Simulation summary

## SrIrIn (space group Pnma), treated as non-magnetic
DFT (r2SCAN) results
shear modulus of elasticity: 30 GPa
modulus of elasticity in tension: 79 GPa

## UO2Cl2 (space group Pnma)
r2SCAN+rVV10 results
shear modulus of elasticity: 19 GPa
modulus of elasticity in tension: 47 GPa

## RbNaV2O6 (space group P-4)
DFT (r2SCAN) results
shear modulus of elasticity: 9 GPa
modulus of elasticity in tension: 22 GPa

## LiAlH4 (space group I-4)
DFT (r2SCAN) results
shear modulus of elasticity: 2 GPa
modulus of elasticity in tension: 5 GPa